DFT results

R-3m CdCl2(0001) on R-3m Sr3V2O8(0001) | r2SCAN+rVV10 with HSE06 band edges | valence-band offset (CdCl₂ minus Sr₃V₂O₈): -3.33 eV | conduction-band offset (CdCl₂ minus Sr₃V₂O₈): -3.70 eV
rock-salt NaI(110) on top of cubic AlP(110) | r2SCAN+rVV10 with HSE06 band edges | valence-band offset (NaI minus AlP): -0.718 eV | conduction-band offset (NaI minus AlP): 1.49 eV
Pna21 ZnGeN2(100) on P63mc BeO(10-10) | r2SCAN+rVV10 with HSE06 band edges | valence-band offset (ZnGeN₂ minus BeO): 1.99 eV | conduction-band offset (ZnGeN₂ minus BeO): -4.35 eV
tetragonal Cu₂ZnSnSe₄(100) on top of tetragonal Bi₂OS₂(001) | r2SCAN+rVV10 with HSE06 band edges | valence-band offset (Cu₂ZnSnSe₄ minus Bi₂OS₂): -0.0767 eV | conduction-band offset (Cu₂ZnSnSe₄ minus Bi₂OS₂): -0.253 eV
orthorhombic PdS₂(001) on top of tetragonal BaTiO₃(110), fit 2 | r2SCAN+rVV10 with HSE06 band edges | valence-band offset (PdS₂ minus BaTiO₃): 2.60 eV | conduction-band offset (PdS₂ minus BaTiO₃): 0.218 eV
defect chalcopyrite ZnIn₂Te₄(100) on top of tetragonal Cs₂HgO₂(001) | r2SCAN+rVV10 with HSE06 band edges | valence-band offset (ZnIn₂Te₄ minus Cs₂HgO₂): -0.379 eV | conduction-band offset (ZnIn₂Te₄ minus Cs₂HgO₂): -2.34 eV
hexagonal Si₃N₄(0001) on top of trigonal HfS₂(0001) | r2SCAN+rVV10 with HSE06 band edges | valence-band offset (Si₃N₄ minus HfS₂): 0.989 eV | conduction-band offset (Si₃N₄ minus HfS₂): 4.93 eV
Pnma Ca2Ge(011) on F-43m AlSb(110) | r2SCAN+rVV10 with HSE06 band edges | valence-band offset (Ca₂Ge minus AlSb): 0.324 eV | conduction-band offset (Ca₂Ge minus AlSb): -0.535 eV
hexagonal SrAgP(0001) on top of trigonal ZrSe₂(0001) | r2SCAN+rVV10 with HSE06 band edges | valence-band offset (SrAgP minus ZrSe₂): 0.856 eV | conduction-band offset (SrAgP minus ZrSe₂): 0.953 eV
cubic GaP(110) on top of cubic Y₂O₃(110) | r2SCAN+rVV10 with HSE06 band edges | valence-band offset (GaP minus Y₂O₃): 3.05 eV | conduction-band offset (GaP minus Y₂O₃): -0.417 eV
P63/mmc AgAlO2(10-10) on I-42d CuGaSe2(101) | r2SCAN+rVV10 with HSE06 band edges | valence-band offset (AgAlO₂ minus CuGaSe₂): -1.72 eV | conduction-band offset (AgAlO₂ minus CuGaSe₂): -0.203 eV
cubic PbS(110) on top of SiO₂(110) (I-42d), fit 2 | r2SCAN+rVV10 with HSE06 band edges | valence-band offset (PbS minus SiO₂): 3.72 eV | conduction-band offset (PbS minus SiO₂): -3.67 eV